Simulation summary

| crystal | space group | case | functional | result |
|---|---|---|---|---|
| Gd3Na2InS6 | C2/m | - | HSE06 hybrid DFT | aggregate shear-wave velocity VS 2.359 km/s; elastic Debye temperature θD 267.9 K |
| PtAl4Ga | P4/mmm, tetragonal | - | DFT (PBEsol) | density of states within about 0.2 eV of the Fermi energy 0.261 states/eV per atom; G_VRH 44.61 GPa; E_VRH 116.8 GPa; elastic stiffness constant C11 147.3 GPa; elastic stiffness constant C12 81.76 GPa; elastic stiffness constant C13 80.34 GPa |
| Rb2LaBiS4 | P2/m, monoclinic | P = 4 GPa | HSE06 hybrid DFT | unit-cell edge length a 7.148 Å; b-axis lattice constant 4.129 Å; c-axis length 7.802 Å; crystallographic density Dx 4.899 g/cm3; average nearest-neighbor distance 2.920 Å; ⟨d⟩ from the La site to its 6 NNs 2.851 Å |
| Co2FeGa | P4/mmm, tetragonal | constrained to the Co2FeAl lattice | HSE06 hybrid DFT | lowest zone-center optical phonon frequency (negative if imaginary) 152.2 cm^-1 |
| delafossite YCuO2 | R-3m, rhombohedral | uniaxial strain ∥ [11-20]: -1% | DFT (PBEsol) | low-frequency dielectric constant 11.0 |
| Sc2IrNi3 | R-3m | - | r2SCAN meta-GGA | mean atomic volume 14.2 Å³ per atom |
| BaFe2Si2N | I4/mmm | - | WC | mean atomic volume 15.4 Å³ per atom |
| GaAl4N2P3 | I-4m2, tetragonal | -3.6% (001) biaxial strain, out-of-plane dimension fixed | r2SCAN meta-GGA | total energy per atom referenced to zero strain 39.61 meV/atom; ⟨σ∥⟩ (tension positive) -11.96 GPa |
| Cu5Ag | F-43m, cubic | - | r2SCAN+SOC | density of states within about 0.2 eV of the Fermi energy 0.310 states/eV per atom |
| LiScCuAl | F-43m, cubic | - | mBEEF | ΔEf -0.40 eV/atom |
| Nb4Au | I4/m, tetragonal | - | MACE-MPA-0 (machine-learned potential) | Γ-point frequency of the computational cell's topmost phonon branch 167.0 cm^-1 |
| hexagonal LiO | - | +2% (11-20) biaxial strain, out-of-plane dimension fixed | DFT (PBEsol) | lowest zone-center optical phonon frequency (negative if imaginary) 110.4 cm^-1; mean electronic dielectric constant ε∞ 3.121; long-wavelength refractive index n∞ averaged over polarisation directions 1.767 |
| In3Ga3N5As | P3m1, trigonal | - | rSCAN | density of states within about 0.4 eV of the Fermi energy 0.147 states/eV per atom |
| La3In2Ga | P-3m1, trigonal | uniaxial strain ∥ [11-20]: -1.5% | r2SCAN+D3(BJ) | density of states within about 0.2 eV of the Fermi energy 0.492 states/eV per atom; total energy per atom referenced to zero strain 1.182 meV/atom; uniaxial stress (tension positive) -0.857 GPa |
| Ta5Rh | P4/mmm | +2% biaxial strain in the (001) plane, other dimensions held | r2SCAN meta-GGA | density of states within about 0.2 eV of the Fermi energy 0.815 states/eV per atom; total energy per atom referenced to zero strain 20.98 meV/atom; ⟨σ∥⟩ (tension positive) 9.199 GPa |
| Sc5FeTe6 | P-31m | - | PBEsol+SOC | density of states within about 0.4 eV of the Fermi energy 0.778 states/eV per atom; largest local magnetic moment (spin contribution) 2.622 μB; largest magnitude of the atomic orbital moment μL 0.146 μB |